| Formula | Symmetry | Theory | Result |
|---|---|---|---|
| Y5AlBi2 | Pnma | r2SCAN+rVV10 | Fermi-level density of states 0.47 per eV per atom |
| Rh3Ir2Pt4 | C2/m | DFT-r2SCAN | atomic volume 14.5 Å3/atom |
| Ca2Pd2Sn | Fdd2 | DFT-r2SCAN | shear modulus μ 23.2 GPa; elastic modulus 61.7 GPa; Poisson's ratio 0.33; D_calc 5.90 g/cm3; inverse volume compressibility 60.2 GPa; universal elastic anisotropy index 0.44 |
| Ga2ZnAuSr | I-4m2 | DFT-r2SCAN | shear modulus μ 25.4 GPa; elastic modulus 67.7 GPa; Poisson's ratio 0.33; D_calc 7.81 g/cm3; inverse volume compressibility 67.4 GPa; universal elastic anisotropy index 0.37 |
| Hf2Ce2O5Se2 | I4/mmm | DFT-HSE06 | theoretical Eg 2.32 eV |
| Pd8Si2S | C2/m | DFT-r2SCAN | ρλ along the worst axis 26.8 ×10⁻¹⁶ Ω m² |
| RuMnCrV | F-43m | DFT-r2SCAN | 3d-projected electron count per V site in the occupied bands 3.9; EF-referenced center of mass of the occupied V 3d partial DOS -2.24 eV; 3d-projected electron count per Cr site in the occupied bands 5.0; EF-referenced center of mass of the occupied Cr 3d partial DOS -2.56 eV; 3d-projected electron count per Mn site in the occupied bands 5.5; EF-referenced center of mass of the occupied Mn 3d partial DOS -3.12 eV |
| Mn5Se8 | P-3m1 | DFT-r2SCAN | 3d-projected electron count per Mn site in the occupied bands 5.3; EF-referenced center of mass of the occupied Mn 3d partial DOS -3.72 eV; 4p-projected electron count per Se site in the occupied bands 4.7; EF-referenced center of mass of the occupied Se 4p partial DOS -3.25 eV |
| C10H12N2O2 | P-1 | r2SCAN+rVV10 | first-neighbor distance r(H–N) 1.04 Å; first-neighbor distance r(C–H) 1.08 Å; first-neighbor distance r(C–O) 1.24 Å; first-neighbor distance r(C–N) 1.29 Å; NN C–C separation 1.39 Å |
| CuNi2Mn | I4/mmm | DFT-r2SCAN | atomic volume 11.4 Å3/atom |
| ZnNiFe2N | Cmmm | DFT-r2SCAN | bulk modulus B0 181 GPa |
| ZnCdCuF6 | P-31c | DFT-r2SCAN | formation energy from the elements -2.27 eV per atom |